OsBe2 (P63/mmc): calculated and measured properties

Band gap: calculated: PBEsol 0.00 eV; PBE 0.00 eV; SCAN 0.00 eV; PW91 0.00 eV; r²SCAN 0.00 eV | experiment: 0 eV (a metal, no gap)